At the ωB97M-V//ωB97X-D3(BJ) level, the gas-phase ligand exchange Ga(CH3)3 + SiCl4 → Ga(CH3)2Cl + SiCl3CH3 (remark: not checked against measurements) shows a Δ_rH(298 K) of -81.6 kJ mol⁻¹, a Gibbs free energy change for the reaction at 100 °C and 1 bar of -86.1 kJ mol⁻¹, a Gibbs free energy change for the reaction at 200 °C and 1 bar of -87.7 kJ mol⁻¹, a Gibbs free energy change for the reaction at 300 °C and 1 bar of -89.3 kJ mol⁻¹ and a Gibbs free energy change for the reaction at 400 °C and 1 bar of -90.9 kJ mol⁻¹.